Calculated properties

When V_O⁰ (site 4 of 4) in monoclinic MgCrP₂O₇ (space group C2) (33-atom supercell, referenced to the pure elements) is calculated with r²SCAN+rVV10, the formation energy is 4.63 eV.

We ran HSE06 hybrid DFT on a (0001)-oriented surface of hexagonal Pd₂Sn₃ (space group P6₃/mmc) (6.5-Å-thick slab) and found that its electronic density of states near the Fermi level (within about 0.2 eV) is 0.431 states/eV per atom.

We ran HSE06 hybrid DFT on the (001) surface of Nb (space group Cccm) (21.6 Å film) (remark: doubtful: it includes the strain energy of another functional's geometry) and found that its E_surf is 2.21 J/m². As measured, Nb (Im-3m) has a mean surface energy of 2.1 J/m² (high temperature, near melting point).

When the (100) surface of CaCo2SiP (space group I4mm) (3.8 Å film) is calculated with v2-sregTM, the electronic density of states near the Fermi level (within about 0.2 eV) is 0.710 states/eV per atom.

We ran HSE12s on Ba2Ir2BGe2 (space group C2/m) and found that its theoretical Eg is 0.00 eV.

When the (101) surface of Ta4GeSi (space group P4/mcc) (5.9 Å film) is calculated with rev-vdW-DF2, the work function is 4.22 eV.

We ran AM05 on a (010)-oriented surface of monoclinic GaAl₃P₂Sb₂ (space group Cm) (6.2-Å-thick slab) and found that its ionisation energy is 5.04 eV.

We ran evGW@r²SCAN on V_S⁰ in tetragonal Hg₄S₂SeTe (space group I4̄2m) (32-atom simulation cell) (remark: doubtful) and found that its theoretical maximum gap around the Fermi energy is 0.518 eV and its theoretical HOMO-LUMO energy gap ΔEHL is 0.518 eV.

When monoclinic SrCaO₄ (space group C2/m) is calculated with GGA-PBEsol (remark: without LO-TO splitting), the highest-frequency Γ mode without LO–TO splitting is 923 cm-1.

We ran GGA-PBEsol on Al_Mg⁰ in tetragonal MgPtAl₅ (space group P4/mmm) (28-atom supercell, referenced to the pure elements) and found that its formation energy is 0.29 eV.

When Se_S (6-fold site) in monoclinic ScTl₂BiS₄ (space group P2/m) (1 in every 16 substituted) is calculated with HSE06 hybrid DFT (remark: doubtful: it includes the strain energy of another functional's geometry), the substitution energy is 0.10 eV.

When a (001)-oriented surface of orthorhombic BaMgAg (space group Pnma) (9.0-Å-thick slab) is calculated with rev-vdW-DF2, the work function is 2.36 eV.

When tetragonal MgCdZn₂O₄ (space group P4̄2m) is calculated with DD-r²SCANH, the theoretical maximum gap around the Fermi energy is 3.299 eV and the theoretical HOMO-LUMO energy gap ΔEHL is 3.299 eV.

When monoclinic SrPb₂O₂Cl₂ (space group C2/m) is calculated with r2SCAN meta-GGA (remark: doubtful), the hole effective mass (harmonic mean over directions) is 2.623 m₀.

When N_O in monoclinic Rb₂BaO₂ (space group C2/m) (1 in every 14 substituted) is calculated with SevenNet-l3i5 (machine-learned potential), the substitution energy is 5.01 eV.

We ran vdW-DF-cx on the (101) surface of Ti5AlSb2 (space group I4/mcm) (6.9 Å film) and found that its work function is 3.44 eV.

We ran GGA-PBEsol on monoclinic MgPb₂SnSe₄ (space group C2/m) (remark: doubtful: the gap is so narrow that the bands may be inverted) and found that its CBM effective mass is 0.20 m₀.

We ran r2SCAN meta-GGA on monoclinic Ba₃Ti₃PO₈ (space group Cm) (small pair separation) and found that its theoretical maximum gap around the Fermi energy is 0.467 eV and its theoretical HOMO-LUMO energy gap ΔEHL is 0.467 eV.

We ran r2SCAN meta-GGA on a neutral Ga-on-Al antisite (next to 4 As) in Ga5Al2As6Sb (space group Cm) (42-atom cell, from the pure elements) and found that its formation energy is 0.35 eV.

We ran PET-OMat-S (machine-learned potential) on Fe3CoNi6 (space group P21/m) and found that its GH is 84.47 GPa, its polycrystalline Young's modulus (Hill) is 217.3 GPa, its ν_VRH is 0.286, its isotropic aggregate VP is 5.694 km/s, its transverse acoustic velocity vT in polycrystalline form is 3.116 km/s and its elastic-constant Debye temperature TD is 464.5 K.

When a (010)-oriented surface of orthorhombic ScAuSnS₂Se (space group Cmcm) (7.0-Å-thick slab) is calculated with GGA-PBEsol, the electron affinity (EA) is 3.89 eV.

We ran r2SCAN meta-GGA on rhombohedral Sr₃VPO₈ (space group R3m) (remark: doubtful) and found that its hole effective mass (harmonic mean over directions) is 2.493 m₀.

When Ru_Ir (site 1 of 4) in tetragonal Ti₂Ir₉Co (space group P4/mmm) (1 in every 36 substituted) is calculated with GGA-PBEsol (remark: not the ground state), the unit-cell parameter a is 3.805 Å, the c-axis length is 11.44 Å, the average nearest-neighbor distance at the 12-coordinate dopant site is 2.661 Å and the volumetric strain based on volume per atom is -0.116 %.

When the (100) surface of SrCuGaSi2 (space group I-4m2) (6.4 Å film) is calculated with HSE06 hybrid DFT, the theoretical Eg is 0.00 eV.